crystal & symmetry & experiment & method & incompressibility [GPa] \\
\hline
iridium (Ir) & - & bulk modulus = 360 GPa (fcc) & PBE & 351 \\
Ag$_{2}$CS$_{3}$ & Cmc2$_{1}$ & - & PBE & 26 \\
Ba2CaPbO & P4/mmm & - & MACE-MPA-0 (machine-learned potential) & 39 \\
ordered Mg$_{2.5}$Zn$_{0.5}$Al & Amm2 & - & PBE & 46 \\